Simulation summary

NbW2TiC4 (space group Cmm2) by GGA-PBEsol => elastic Debye temperature 585.4 K
Ta4Mo3 (space group P6/mmm) by LDA => volume 16.8 Å³ per atom
Hf2RuRh (space group Fm-3m) by LDA => density of states within about 0.2 eV of the Fermi level 0.761 states/eV per atom, mean Fermi velocity 3.986 10⁵ m/s
Zr2S (space group P63/mmc), +1.5% uniaxial strain along [0001], other dimensions held by HSEsol => density of states within about 0.2 eV of the Fermi level 0.331 states/eV per atom, energy relative to the unstrained cell 3.985 meV/atom, uniaxial stress, positive in tension 4.278 GPa
Zr3PtGa5 (space group P-62m) by OFR2 (remark: doubtful: it includes the strain energy of another functional's geometry) => energy of formation -0.69 eV per atom
CaYAgIn (space group F-43m) by GGA-PBEsol => energy of formation -0.43 eV per atom
In3AlSb3As (space group Pmm2) by vdW-DF3-opt1 => energy of formation -0.12 eV per atom
Y2ScAl6 (space group P6/mmm) by PET-OMAD-S (machine-learned potential) => lowest optical phonon at the zone centre (negative if imaginary) 128.7 cm⁻¹